1. the reaction Mo(CH2CHCH2)Cp(CO)2* + O* → MoCp(CO)2* + CH2CH(CH2)O* on Mo(110) precovered with 4.6 O per nm², 1.75 nm² cell: RPBE//rev-vdW-DF2 (remark: only an estimate, as no saddle converged) barrier height from the separately adsorbed reactants 1.75 eV
2. the reaction Ir(EtCp)(cod)* + O* → Ir(cyclo[C(CH2CH2)CHCHCHCH])(cod)* + OH* on Ir(100), cod: 1,5-cyclooctadiene: optB88-vdW//rev-vdW-DF2 (remark: the same calculation in rev-vdW-DF2 missed its lab check; a lower path, on which other bonds change too, may exist) barrier height from the separately adsorbed reactants 1.11 eV
3. the reaction CH3C(O)2CHC(CH3)O* + O* → CH3C(O)2CHC(CH2)O* + OH* on Rh(100): r2SCAN+rVV10//rev-vdW-DF2 (remark: the same calculation in rev-vdW-DF2 missed its lab check; a lower path, on which other bonds change too, may exist) barrier height from the separately adsorbed reactants 0.84 eV